Simulation summary

Q: What does B2GP-PLYP-D3(BJ)//ωB97X-D3(BJ) give for the gas-phase dissociative ionization e⁻ + GaMe3(NHMe2) → GaMe2(NHMe2) + CH3⁺ + 2 e⁻ (remark: not checked against measurements)?
A: The thermochemical onset at 0 K is 13.10 eV.

Q: What does PBEsol on r2SCAN+rVV10 geometries give for tetragonal (P4mm) BaTiO$_3$(001) sandwiched between RuO$_2$-terminated SrRuO$_3$(001) electrodes under short-circuit conditions (17 cation planes thick, ending in BaO, cubic perovskite SrRuO3 strained to fit the film, abrupt single-domain model, with Ca in place of all the outermost cations at its top interface) (remark: not checked against measurements; sensitive to spin; a band edge may be pinned at the Fermi level; a band edge is near the Fermi level in r2SCAN+rVV10, so carriers may spill into the film; such voltages were far off in lab checks, mostly with the wrong sign)?
A: The (φ$_n$^top − φ$_n$^bottom)/e at zero displacement field is 0.05 V.

Task: estimate the rev-vdW-DF2 result for a single H atom bound to the Ru(0001) slab already carrying 1.3 C2H5C5H4 fragments per nm² (in-plane cell area 1.59 nm²) (remark: this method missed its lab check on clean surfaces; the clean surface's cell may differ in width).
Answer: weakening of adsorption relative to the clean surface (positive if weaker) 0.05 eV

Task: estimate the optB88-vdW//rev-vdW-DF2 result for layer of H adatoms on the (100) surface of CoSi with mixed Co-Si termination (in-plane cell area 1.17 nm²) (remark: not checked against measurements).
Answer: adlayer formation energy per adsorbate at 20.5/nm², with gas-phase H$_2$ as the reference state -0.09 eV

Q: What does GGA-PBEsol give for the band of the symmetric C-H stretch of CH3 bonded to Si (3 modes per cell) at the reacting site after the step Si-H* + SiMe3(NMe2) → Si-SiMe3* + HNMe2 on Si(100)-(2×1), with one H on each dimer atom (1.2 nm² cell) (remark: the product may have lower forms)?
A: The average length of the bonds undergoing the stretching vibration is 1.104 Å.

Q: What does transition-state theory on rev-vdW-DF2//r2SCAN+rVV10 give for the reaction MoF6 → MoF5* + F* (with one of the surface's O pulled off it and onto the Mo in the product's settled form) on amorphous HfO2 with 6.7 OH per nm² (1.19 nm² cell, gas at 10 Pa) (remark: this method missed its lab check on sticking probabilities; a higher saddle may lie on the way; includes a rearrangement of the surface; one patch of a glass that a learned potential made; other bonds change too)?
A: The log10 of the net rate per site in s⁻¹ at 150 °C, for this reaction in the absence of competing ones is 4.2, the log10 of the net rate per site in s⁻¹ at 250 °C, for this reaction in the absence of competing ones is 4.2, the log10 of the net rate per site in s⁻¹ at 350 °C, for this reaction in the absence of competing ones is 4.2 and the log10 of the net rate per site in s⁻¹ at 450 °C, for this reaction in the absence of competing ones is 4.1.

Q: What does HSE06 give for O vacancy near the amorphous SiO$_2$/amorphous InGaZnO$_4$ interface (z = 6.3 Å into a-InGaZnO$_4$ (z = 0 at interface 2), bonding neighbors: 2 In, 2 Zn) (remark: one site in one model; one charge is only metastable; the glass itself may hold the carrier; not converged with the cell's size; an unsure charge correction; a lower structure may be missing; this method missed its lab check)?
A: The thermodynamic charge-state transition energy (+2/0) measured from the valence band top of amorphous InGaZnO$_4$ is 3.09 eV, the E$_{CBM}$(a-InGaZnO$_4$) − ε(+2/0) is -0.47 eV, the thermodynamic charge-state transition energy (+2/0) measured from the valence band top of amorphous SiO$_2$ is 4.27 eV and the E$_{CBM}$(a-SiO$_2$) − ε(+2/0) is 3.20 eV.

Task: estimate the optB88-vdW//rev-vdW-DF2 result for CH2CH(CH)O adsorbed on Rh(211) (remark: the same calculation in rev-vdW-DF2 missed its lab check).
Answer: energy of formation from CH$_4$(g), H$_2$O(g) and H$_2$(g) 2.92 eV

Task: estimate the r2SCAN-D4//ωB97X-D3(BJ) result for the gas-phase dissociative electron attachment e⁻ + APTES → CH3CH2OSi(CH2CH2)(OCH2CH3)2 + CH2NH2⁻ (parent molecule: (3-aminopropyl)triethoxysilane) (remark: not checked against measurements).
Answer: thermochemical onset at 0 K 3.73 eV

Task: estimate the RPBE result for Cu self-diffusion along the Σ13 (431)[-111] symmetric tilt grain boundary in fcc Cu (remark: the same calculation in r2SCAN missed its lab check).
Answer: [$\bar{1}$11] diffusion activation energy, migration plus any defect formation 0.96 eV, [2$\bar{5}$7] diffusion activation energy, migration plus any defect formation 0.96 eV and activation energy difference relative to bulk diffusion, along the easiest direction -0.73 eV

Task: estimate the DD-PBE0 + transition-state theory with r2SCAN prefactors result for an O vacancy occupied by a single H atom in amorphous In-Ga-Zn-O (In:Ga:Zn = 2:1:2) (avg. over sites) (remark: a learned potential made the glass; not checked against measurements; in r2SCAN it would probably ionise first at some sites).
Answer: order of magnitude (log10) of the per-second rate of the lowest-barrier hop from H on metal to hydroxyl at 100 °C, charge +1 -3.1, order of magnitude (log10) of the per-second rate of the lowest-barrier hop from H on metal to hydroxyl at 250 °C, charge +1 1.5 and order of magnitude (log10) of the per-second rate of the lowest-barrier hop from H on metal to hydroxyl at 400 °C, charge +1 4.1

Task: estimate the r2SCAN + spin-orbit coupling + Boltzmann transport with a constant relaxation time result for LaPdSb (P63/mmc) (r2SCAN structure) (remark: the same calculation in r2SCAN missed its lab check on Hall coefficients for a constant mean free path; without dispersion, so weakly bound layers or chains may lie too far apart; so anisotropic that a polycrystal's value can lie far from the mean).
Answer: weak-field ordinary Hall coefficient at 295 K with the magnetic field along the a axis 230 ×10⁻¹⁰ m³/C, low-field ordinary Hall coefficient R$_H$ at 295 K for B ∥ c 247 ×10⁻¹⁰ m³/C and orientation-averaged normal Hall coefficient at 295 K (low field, negative for n-type conduction) 235 ×10⁻¹⁰ m³/C

Q: What does RPBE on r2SCAN+rVV10 geometries give for one rhenium atom on an unsupported hexagonal BN monolayer with a 21.8° tilt boundary of five- and seven-membered rings, with B-B bonds (remark: not checked against measurements; assumes that the spin changes freely)?
A: The energy barrier for penetration through the sheet from above, measured from the landing site is 1.86 eV and the E$_a$ for penetration of the sheet from below, from the landing site is 1.50 eV.

Task: estimate the PBEsol on rescaled r2SCAN geometries result for a freestanding (001) thin film (t = 2.28 nm) of TaP (I4$_1$md) (16 atomic layers thick, inequivalent surfaces, Ta termination on top, in-plane current along the less conductive <100> direction at 300 K) (remark: not checked against measurements; functionals differ widely on its moments).
Answer: width-normalised ballistic conductance for a chemical potential shift of -0.2 eV 12.3 G₀/nm, width-normalised ballistic conductance for a chemical potential shift of -0.1 eV 10.6 G₀/nm, width-normalised ballistic conductance for a chemical potential shift of +0.1 eV 7.49 G₀/nm and width-normalised ballistic conductance for a chemical potential shift of +0.2 eV 6.62 G₀/nm

Q: What does r2SCAN+rVV10//rev-vdW-DF2 give for the reaction CH4* → CH3* + H* on Si-terminated HfSi(210) (axes b < c < a) (remark: the same calculation in rev-vdW-DF2 missed its lab check)?
A: The barrier height from the adsorbed reactant to the transition state is 1.16 eV and the E$_a$,app (from the gas-phase reactant) is 0.80 eV.

Q: What does HISS give for O_i defect in amorphous In-Ga-Zn oxide, cation ratio In:Ga:Zn = 2:3:1 (at a site where it rests at charge 0 as a peroxide ion, with O bonded to Ga at 2.11 Å, In at 2.20 Å, In at 2.54 Å, and O bonded to Ga at 2.16 Å, In at 2.17 Å, In at 2.48 Å) (remark: a learned potential made the glass; not checked against measurements, and a related check on crystals missed; one site in one model; includes a lasting rearrangement of the glass)?
A: The transition level (0/-2) below E$_c$ is 1.82 eV and the transition level (0/-2) above E$_v$ is 1.97 eV.

Q: What does r2SCAN with half a core hole give for an O atom (neighbours In at 2.10 Å (which has 6 O), In at 2.17 Å (7 O), In at 2.26 Å (6 O), In at 2.58 Å (6 O)) in amorphous In-Ga-Zn-O (In:Ga:Zn = 10:1:1) (melt-quench model no. 2, without defects, 1 eV smearing, energy calibration from the experimental ZnO peak position) (remark: not checked against measurements; a learned potential made the glass)?
A: The O K-edge XANES peak height (absolute cross section, peak 1 of 2) is 1.36 Mb and the O K-edge absorption cross section at the 2nd of 2 peaks is 0.89 Mb.

Task: estimate the r2SCAN+rVV10 result for monoclinic (P21/c) HfO2 with Al on 6.25% of the cation sites and V on 6.25% of the cation sites (stress-free, one quasi-random Hf28Al2V2O64 cell) (remark: not checked against measurements).
Answer: B$_H$ 198 GPa and Hill-averaged shear modulus 90 GPa

Q: What does r2SCAN on r2SCAN+rVV10 geometries give for reacted atomic O (turned into ClO (with Cl from the slab, on Si)) on α-cristobalite SiO2(101) with 4.9 Cl per nm² (coverage 0.61 per nm²) (remark: other products may be lower)?
A: The vacuum level (VL) shift due to the adsorbate, referenced to the adsorbate-free surface is -0.01 eV.

Task: estimate the r2SCAN ΔSCF result for indium zinc oxide (amorphous, 1 In per 1 Zn) (defect-free quenched configuration #2) (remark: such values missed their lab check; a learned potential made the glass).
Answer: shift of the mean ΔBE (O 1s − In 3d) from its value in crystalline In$_2$O$_3$ -0.14 eV and shift of the mean ΔBE (O 1s − Zn 2p) from its value in crystalline ZnO -0.45 eV

Q: What does transition-state theory on RPBE with r2SCAN+rVV10's prefactor give for a single copper adatom at a close-packed step of Ir(100) (remark: the same calculation in r2SCAN+rVV10 missed its lab check on barriers)?
A: The per-path rate constant for interlayer hopping down the step at 25 °C is 0.89 s⁻¹, the per-path rate constant for interlayer hopping down the step at 100 °C is 310 s⁻¹, the per-path rate constant for interlayer hopping down the step at 250 °C is 240000 s⁻¹ and the per-path rate constant for interlayer hopping down the step at 400 °C is 9.7e+06 s⁻¹.

Task: estimate the r2SCAN with HSE06 band edges result for a substitutional Sr impurity at the Zr site (SrZr) in monoclinic ZrO$_2$ (μ$_i$ = μ$_i$(pure element) for every species) (remark: not checked against measurements).
Answer: formation energy with the Fermi level at midgap 4.82 eV and most stable charge state with the Fermi level at midgap -2 e

Task: estimate the r2SCAN-D4//ωB97X-D3(BJ) result for the gas-phase dissociative electron attachment e⁻ + MoSCl3 → MoCl3⁻ + S (remark: not checked against measurements).
Answer: thermochemical onset at 0 K 2.02 eV

Task: estimate the PBEsol on rescaled r2SCAN geometries result for a freestanding (100) thin film (t = 1.21 nm) of TaAs (I4$_1$md) ([001] transport, 7 ML slab, 300 K) (remark: not checked against measurements; functionals differ widely on its moments).
Answer: width-normalised ballistic conductance for a chemical potential shift of -0.2 eV 2.39 G₀/nm, width-normalised ballistic conductance for a chemical potential shift of -0.1 eV 2.34 G₀/nm, width-normalised ballistic conductance for a chemical potential shift of +0.1 eV 1.34 G₀/nm and width-normalised ballistic conductance for a chemical potential shift of +0.2 eV 1.70 G₀/nm

Q: What does r2SCAN-D4//ωB97X-D3(BJ) give for the gas-phase dissociation ZnEt(NHtBu) → ZnEt + NHtBu (remark: not checked against measurements)?
A: The bond cleavage energy at 0 K is 3.11 eV.

Task: estimate the rev-vdW-DF2 result for the Rh(PF$_3$)$_2$* + AlH$_3$Cl* → RhH(PF$_3$)$_2$* + AlH$_2$Cl* step on the (110) surface of RhAl with mixed Al/Rh termination (remark: this method missed its lab check; only an estimate, as no saddle converged).
Answer: barrier height from the separately adsorbed reactants 1.80 eV

Q: What does r²SCAN give for nitrogen substituting for oxygen in amorphous indium gallium zinc oxide (In:Ga:Zn = 1:1:4) (former O site (4 × Zn, originally 1.99, 2.03, 2.04, 2.09 Å), E$_F$ at CB edge, vs. 1/2 N$_2$ and 1/2 O$_2$) (remark: a learned potential made the glass; not checked against measurements, and a related check on crystals missed; a single hole may be bound too weakly; one site in one model)?
A: The defect formation energy, q = 0 is 4.47 eV.

Q: What does r2SCAN+rVV10 give for the etch reaction LiF(s) + HBr(g) → LiBr(g) + HF(g) of LiF in its bulk form (Fm-3m)?
A: The net reaction energy per atom removed is 2.50 eV.

Q: What does PBE0-D3(BJ)//ωB97X-D3(BJ) give for the gas-phase dissociation GaBr2I → GaBr2 + I (remark: not checked against measurements)?
A: The bond cleavage energy at 0 K is 2.83 eV.

Q: What does PBEsol on HSE06 geometries give for a substitutional N impurity at the O site (NO) in rutile SnO$_2$ (charge +2, spin 1/2, about C1 symmetry, nucleus: Sn with 5 O at 2.02 to 2.06 Å and 1 N at 2.25 Å, 2.25 Å from the atom with the most spin) (remark: this charge is never the stable one; the isotropic part lacks core polarization)?
A: The isotropic component of the tin-119 hyperfine tensor is 185 MHz and the anisotropic ¹¹⁹Sn hyperfine coupling constant b (A∥ = a + 2b) is 4.12 MHz.

Q: What does transition-state theory on optB88-vdW//r2SCAN+rVV10 give for tricarbonyl(1,3-cyclohexadiene)ruthenium adsorbed on a full inhibitor layer of butanal (bound by butanal → C4H8O*; 0.9 per nm²) on non-crystalline Si$_3$N$_4$ with 4.3 surface NH$_2$ and 4.3 surface NH per square nanometer (A = 1.16 nm² per cell) (remark: not checked against measurements; one patch of a glass that a learned potential made; the slab has a lower form; with estimated vibrations)?
A: The activation energy of non-dissociative desorption at 250 °C (Arrhenius) is 0.88 eV, the log10 of the molecular desorption rate constant in s⁻¹ at 150 °C is 7.6, the log10 of the molecular desorption rate constant in s⁻¹ at 250 °C is 9.6 and the log10 of the molecular desorption rate constant in s⁻¹ at 350 °C is 10.9.

Q: What does PBE0-D3(BJ)//ωB97X-D3(BJ) give for the reaction CHFClBr(g) → CHFBr(g) + Cl(g) (remark: not checked against measurements)?
A: The bond cleavage energy at 0 K is 3.38 eV.